Computed values

Task: estimate the rMS-RPBEl result for a neutral carbon interstitial (C_i) in VNbMo2O10 in P4mm (28-atom supercell, elemental reference states) (remark: doubtful: it includes the strain energy of another functional's geometry).
Answer: defect formation enthalpy ΔHf 4.30 eV

Q: What does r2SCAN give for Zr2CN in P3m1?
A: The electronic density of states near the Fermi level (within about 0.4 eV) is 0.242 states/eV per atom.

Task: estimate the HSE06 result for W3Ag in Pm-3m.
Answer: electronic density of states near the Fermi level (within about 0.4 eV) 0.439 states/eV per atom

Task: estimate the r2SCAN+rVV10 result for a neutral yttrium vacancy (V_Y) in CaYNi2As2 in P63/mmc (36-atom supercell, elemental reference states).
Answer: defect formation enthalpy ΔHf 5.11 eV

Q: What does PET-OMat-S (machine-learned potential) give for the (100) surface of FeRhNi2 in I4/mmm (8.9 Å film)?
A: The surface energy per unit area is 2.30 J/m^2.

Q: What does PBEsol give for a (001)-oriented ScFe4P2 surface in P42/mnm (7.0-Å-thick slab)?
A: The electronic density of states near the Fermi level (within about 0.2 eV) is 0.844 states/eV per atom, the spin polarisation in the vicinity of the Fermi level is -0.52 % and the largest on-site spin moment is 2.111 Bohr magnetons.

Task: estimate the HISS result for a (100)-oriented UAsS surface in P4/nmm (7.6-Å-thick slab) (remark: doubtful: this k-mesh is coarse for a metal).
Answer: work function Φ 4.23 eV

Task: estimate the r2SCAN result for the (100) surface of Ni2AuZn in Pmmn (10.6 Å film).
Answer: surface energy per unit area 1.51 J/m^2

Q: What does HSE12s give for a (100)-oriented hafnium dioxide surface in Pmn21 (6.8-Å-thick slab)?
A: The ionization potential (IP) is 6.97 eV.

Q: What does PET-OMAD-S (machine-learned potential) give for CsAsH in C2/m?
A: The heat of formation is -0.32 eV/atom.

Task: estimate the r2SCAN result for a (11-20)-oriented Zr2NiP2 surface in P63/mmc (3.7-Å-thick slab).
Answer: work function Φ 4.06 eV

Task: estimate the PBEsol result for strontium metavanadate in C2/c.
Answer: arithmetic mean of the Voigt and Reuss shear moduli 11.98 GPa, Hill Young's modulus EH 31.66 GPa, VRH Poisson's ratio 0.322, longitudinal wave velocity of the polycrystalline aggregate 3.913 km s⁻¹ and isotropic aggregate VS 2.006 km s⁻¹

Q: What does r2SCAN give for an isolated sheet of AsSeCl in C2/m (2-layer slab)?
A: The conduction band minimum below the vacuum level is 4.83 eV.

Q: What does PBEsol give for a (010)-oriented AlCu surface in P21/m (10.0-Å-thick slab)?
A: The electronic density of states near the Fermi level (within about 0.2 eV) is 0.367 states/eV per atom.

Task: estimate the r2SCAN+rVV10 result for W3MoSe2Te6 in P3m1.
Answer: unit-cell parameter a 3.480 Å and c-axis lattice parameter 28.00 Å

Task: estimate the PBEsol result for a (11-20)-oriented NiCu5 surface in P-3m1 (5.0-Å-thick slab).
Answer: net magnetization 0.05 μB per atom